Calculated properties

Crystal & Space group & System & Theory & γ$_{surf}$ [J m⁻²] \\
\hline
HfSe2I2 & C2/m & (11-2) surface & r2SCAN+rVV10 & 0.19 \\
(22-1) monoclinic Pd$_{5}$Pb$_{3}$ surface & C2/c & - & DFT-r2SCAN & 0.89 \\
AlSF & P42/mmc & (001) surface & DFT-r2SCAN & 0.81 \\
(010) wurtzite-derived Mg$_{2}$PN$_{3}$ surface & - & - & DFT-r2SCAN & 1.63 \\
(100) monoclinic La$_{2}$Si$_{2}$O$_{7}$ surface & C2/m & - & DFT-r2SCAN & 0.90 \\
(110) tetragonal TlCu$_{16}$B$_{15}$S$_{32}$ surface & P-4 & - & DFT-r2SCAN & 0.32 \\
(110) monoclinic K$_{3}$AlO$_{3}$ surface & C2/m & - & DFT-r2SCAN & 0.50 \\
Hf6Cd4Tl2N3 & C2/m & (001) surface & DFT (LDA) & 0.81 \\
(010) orthorhombic Hf$_{3}$ZnO surface & Cmcm & - & DFT-r2SCAN & 1.59 \\
(10-10) hexagonal TbMgPd surface & P-62m & - & DFT-r2SCAN & 1.13 \\
Rb2Ge2SiO7 & P21 & (001) surface & r2SCAN+rVV10 & 0.56 \\
(11-20) trigonal AgPb$_{4}$V$_{3}$O$_{12}$ surface & P-3 & - & DFT-r2SCAN & 0.41 \\
LiMnPO4 & Pnma & (101) surface, another cut & r2SCAN+U & 1.09 \\
(10-11) hexagonal LiThCu$_{4}$ surface & P6$_{3}$mc & - & DFT-r2SCAN & 1.36 \\
(116) tetragonal Ni$_{9}$SiTe$_{2}$ surface & I4/mmm & treated as non-magnetic & DFT-r2SCAN & 1.19 \\
(010) monoclinic RbNi$_{4}$Pb$_{4}$Bi$_{8}$ surface & P2$_{1}$ & treated as non-magnetic & DFT-r2SCAN & 0.08 \\